Calculated properties

HSE06 run on HfO₂ (space group Pca2₁), Mg atom occupying a Hf lattice site neighboring a Sr atom occupying a Hf lattice site (Mg_Hf–Sr_Hf) (remark: the host may rearrange around Mg_Hf–Sr_Hf(-2)) finished: total magnetisation (charge state -2) = 0 Bohr magnetons